Calculated properties

## gas-phase dissociative ionization e⁻ + SnMe3(O2CH) → SnMe3 + O2CH⁺ (rearranged) + 2 e⁻
CCSD(T)//ωB97X-D3(BJ) results
remark: not checked against measurements
thermodynamic threshold energy at 0 K: 11.87 eV

## the gas-phase dissociative electron attachment e⁻ + TaClBr4 → TaClBr3⁻ + Br
CCSD(T)//ωB97X-D3(BJ) results
remark: not checked against measurements
thermodynamic threshold energy at 0 K: 0.78 eV

## gas-phase ion-pair formation e⁻ + Y(NHMe)3 → Y(NHMe)2⁺ + NHMe⁻ + e⁻
CCSD(T)//ωB97X-D3(BJ) results
remark: not checked against measurements
thermodynamic threshold energy at 0 K: 8.74 eV

## gas-phase dissociative electron attachment e⁻ + MnCp(CO)(OH2) → Mn(CO)(OH2)⁻ (as loosely held pieces) + Cp
ωB97M-V//ωB97X-D3(BJ) results
remark: not checked against measurements; a ground state's spin is unsure; spin-contaminated
thermodynamic threshold energy at 0 K: 2.60 eV